DFT results

With HSE06 hybrid DFT, we obtain for K$_3$Nd$_2$Sb$_3$ in C2/m (remark: 4f levels left out) a theoretical energy band gap of 0.43 eV. Calculations on Li6Ni2CuN3 in R-3 with r2SCAN meta-GGA yield a theoretical energy band gap of 0.00 eV. With r2SCAN meta-GGA, we obtain for CrB-type strontium monosilicide in Cmcm (no spin) a theoretical energy band gap of 0.00 eV. With HSE06 hybrid DFT, we obtain for YGeRuO$_6$ in P$\bar{3}$1c a theoretical energy band gap of 2.50 eV. Calculations on Ba$_2$LaTc$_2$O$_6$N in I4/mmm with HSE06 hybrid DFT yield a theoretical energy band gap of 2.09 eV. With HSE06 with spin-orbit coupling, we obtain for Ra5Pb2Te4 in R-3m a theoretical energy band gap of 0.26 eV. Calculations on BaPdO2 in Cmcm with HSE06 hybrid DFT yield a theoretical energy band gap of 1.94 eV. Calculations on NiPtS2 in P42/m with r2SCAN+rVV10 yield a theoretical energy band gap of 0.00 eV.